DFT results

- VPbTl2O4 in Pnma, #62: r²SCAN+U crystal density 7.32 g/cm^3, ΔE vs. competing phases 66 meV/atom
- AlReSc2 in Fm-3m, #225: r2SCAN bulk modulus B 123 GPa
- AlCsSi16 in Fd-3m, #227: r2SCAN cell volume per atom 22.5 Å^3/atom
- AcTaO4 in P21/c: r2SCAN calculated bandgap 4.52 eV
- SnGaDy in Cmcm, #63: r2SCAN heat of formation -0.54 eV per atom
- V3SbO10 in P1: r²SCAN+rVV10 with the gap of HSE06, with independent particles k_film(248 nm) 1.75, index of refraction of the film at 248 nm 2.73
- VHgO3 in P-1, #2: r2SCAN bulk modulus B 37 GPa
- LiCaPO4 in P31c, (10-11) surface: r2SCAN specific surface energy 0.86 J m⁻²
- Zn2BeNi3 in P4/mmm, #123: r2SCAN shear modulus 88 GPa, Young's modulus of elasticity 226 GPa
- RhAl3 in P63/mmc: r2SCAN heat of formation -0.69 eV per atom
- CrGaSe2 in R-3m, #166: r2SCAN shear modulus 34 GPa, Young's modulus of elasticity 83 GPa
- Bi8AuPd3 in R-3, #148: Ziman's formula (on r²SCAN's electron-phonon coupling, with PBEsol's spin-orbit correction) temperature coefficient of the phonon-limited resistivity at room temperature (r2SCAN, with any spin-orbit correction) 0.340 % per K
- Pt2Si in Fm-3m, #225, (111) surface plane: r2SCAN work function 4.93 eV [expt.: Pt2Si (I4/mmm): work function = 5.6 eV]
- W3O6(P2O7) in P-62m: r²SCAN+rVV10 heat of formation -2.31 eV per atom
- Bi3AgO6 in P21/c, #14: r2SCAN crystal density 8.81 g/cm^3, ΔE vs. competing phases 42 meV/atom, cohesive energy 3.65 eV per atom
- Cu6BaO4 in Pnna, #52: r²SCAN+U cell volume per atom 15.2 Å^3/atom
- ZrRu2Si in Fm-3m, #225, temperature: 900, bands: hse06, carriers: holes, doping: 19: phonons at Γ and the response to a field (r²SCAN) total (electronic + ionic) dielectric constant passed to AMSET 57.1, effective polar optical phonon energy 39 meV
- Ga3Ir2 in Pbcn, #60: r2SCAN heat of formation -0.44 eV per atom
- α-AlLiO2 in R-3m, #166: DD-r²SCANH DD-r2SCANH minimum direct gap minus fundamental gap 0.10 eV
- Ta2HfBa3S9 in P63/mmc, #194, (10-11) surface plane: r2SCAN specific surface energy 0.61 J m⁻²
- LiAuZn2 in Fm-3m: r2SCAN crystal density 9.56 g/cm^3, ΔE vs. competing phases -34 meV/atom, cohesive energy 2.37 eV per atom, density of states at the Fermi energy 0.24 per eV per atom
- ScZn4KO6 in R-3m, #166: HSE06 calculated bandgap 3.38 eV
- Al2GaC in R-3m, #166: r²SCAN, from the Fermi surface average Drude plasma frequency 5.05 eV
- In2Cs2As3 in C2/m, #12: r2SCAN cell volume per atom 36.2 Å^3/atom
- BeMgSe2 in Pna21, #33: HSE06 calculated bandgap 4.16 eV
- Pd6FeGd in Fm-3m, #225: r2SCAN net magnetization 0.36 μB/atom
- CsHgSbTe3 in Cc: r2SCAN crystal density 5.97 g/cm^3, ΔE vs. competing phases -10 meV/atom, cohesive energy 2.26 eV per atom
- AlCa3Sb3 in Pnma, #62: r²SCAN's bands fitted to HSE06's (with spin-orbit coupling) HSE06 band gap of the underlying bands, including spin–orbit coupling 0.56 eV
- ordered BeSe0.5S0.5 in P-42c, #112: DD-RSH-CAM with spin-orbit coupling calculated bandgap 3.96 eV
- Hf4Zn4Cd2Ba7O21 in I-4m2, #119, temperature: 300: r2SCAN largest principal value of the lattice thermal conductivity tensor at room temperature calculated with the r²SCAN functional 1.50 W m-1 K-1, directionally averaged lattice thermal conductivity κ_l at room temperature for a monoisotopic composition (Peierls–Boltzmann equation, r2SCAN) 1.47 W m-1 K-1, relative weight of four-phonon processes in the scattering of heat-conducting phonons at room temperature (r2SCAN Boltzmann transport) 9.5 %, r2SCAN BTE mean free path Λ_50 at 50% thermal conductivity accumulation at room temperature 46.8 nm, r2SCAN phonon thermal conductivity in the a direction at room temperature from Boltzmann transport theory 1.50 W m-1 K-1, phonon thermal conductivity along b at room temperature from r²SCAN Boltzmann transport calculations 1.50 W m-1 K-1
- BeB2O4 in R-3, #148: r²SCAN, harmonic lowest zone-center optical phonon frequency from r2SCAN (imaginary modes shown as negative) 215 cm^-1, largest vibrational wavenumber at the Brillouin-zone centre (r2SCAN, LO shift omitted) 1200 cm^-1, r2SCAN minimum phonon frequency ω_min over cell-doubling modes (< 0 if imaginary) 133 cm^-1, largest-magnitude imaginary frequency in the r2SCAN phonon spectrum (shown as negative, 0 if none) 0 cm^-1, highest r2SCAN phonon frequency 1278 cm^-1, average phonon frequency (r2SCAN) 704 cm^-1
- rhombohedral FeBiO3 in R3c, #161: r²SCAN+U+rVV10, for one domain at 0 K magnitude of the longitudinal piezoelectric coefficient d_33 along c 14.9 pC/N